DFT results

* OH-terminated amorphous SiO2 (4.1 OH nm⁻²), reaction O-H* + MoO2Cl2 → O-MoO2Cl* + HCl at a full inhibitor layer of tris(dimethylamino)(methyl)silane (bound by SiMe(NMe2)3 + H* → SiC5H15N2* + C2H7N; 1.4 per nm²), less one molecule per cell,, lateral cell area 1.45 nm², under 10 Pa of gas: transition-state theory on optB88-vdW//r²SCAN+rVV10 (remark: not checked against measurements; one patch of a glass that a learned potential made; the slab has a lower form; with estimated vibrations) Arrhenius activation energy of the reaction from the adsorbed state (400 °C) 0.72 eV, log10 of the rate constant of the reaction from the adsorbed state in s⁻¹ (400 °C) 7.8, log10 of the reverse rate constant in s⁻¹ (400 °C) 8.5, Arrhenius activation energy of desorption of the gaseous product (400 °C) 0.58 eV, log10 of the rate constant of desorption of the gaseous product in s⁻¹ (400 °C) 11.7, log10 of the reaction probability per collision (400 °C) -3.8